DFT results

Calculations on a (0001)-oriented Ca1 Gd1 O2 surface (R-3m) with r²SCAN yield a surface formation energy of 1.10 J/m2.
Calculations on the (10-12) surface of ReAu11Bi6Sb12Te6 (P-3) with r²SCAN (remark: perhaps lowered by a distortion) yield a surface formation energy of 0.40 J/m2.
Calculations on the (001) surface of NaGaAlAsTe2 (Pmm2) with r2SCAN+rVV10 yield a surface formation energy of 0.28 J/m2.
Calculations on a (101)-oriented Al2 Fe1 Ni1 surface (P4/mmm) with r²SCAN yield a surface formation energy of 2.35 J/m2.
Calculations on a (013)-oriented Al1 As4 K1 surface (Pnma) with r²SCAN yield a surface formation energy of 0.57 J/m2.
With r²SCAN, we obtain for a (10-11)-oriented O11 Sb3 Tl3 surface (R-3) a surface formation energy of 0.81 J/m2.
Calculations on a (10-10)-oriented C2 Si2 Zr3 surface (P63/mmc) with r²SCAN yield a surface formation energy of 1.50 J/m2.
With r²SCAN, we obtain for a (10-2)-oriented Ca3 Cd1 O8 surface (P2) a surface formation energy of 1.04 J/m2.